Calculated properties

Crystal & System & Method & Remark & Result \\
\hline
rearranged form of fluorinated α-Al2O3(1-102), with terminal F and bridging F, after replacing 3.3 O per nm² by 2 F each & periodic surface cell, 1.22 nm² in area & r2SCAN+rVV10 & a rebuilt layer, which a real surface needn't reach & mean Bader charge before the modification (surface Al bonded to 1 F of the added atoms) 2.61 e; mean Bader charge after the modification (surface Al bonded to 1 F of the added atoms) 2.62 e; mean length of the intact back bonds to F, O before the modification (surface Al bonded to 1 F of the added atoms) 1.819 Å; mean length of the intact back bonds to F, O after the modification (surface Al bonded to 1 F of the added atoms) 1.857 Å \\
InP(110) + 16.3 Br/nm² (adsorbed on the bare surface) & periodic surface cell, 1.47 nm² in area & r2SCAN+rVV10 & a lower structure may exist; a rebuilt layer, which a real surface needn't reach & mean Bader charge before the modification (surface P bonded to 1 Br of the added atoms) -0.93 e; mean Bader charge after the modification (surface P bonded to 1 Br of the added atoms) -0.16 e; mean length of the intact back bonds to In before the modification (surface P bonded to 1 Br of the added atoms) 2.570 Å; mean length of the intact back bonds to In after the modification (surface P bonded to 1 Br of the added atoms) 2.552 Å \\